DFT results

Au4V in C2/m (+3% (100) biaxial strain) was studied in r2SCAN meta-GGA, where its magnetic moment per atom equals 0.0 μ_B/atom. In the lab, unstrained Au4V (I4/m) shows a saturation moment per atom of 0.2 μB (0 K, approximate value, ordered alloy).

Within HSE06 hybrid DFT, In3ZnCo8Mn4 in Pm-3m (+1% (110) biaxial strain) is found to have a magnetic moment per atom of 1.8 μ_B/atom.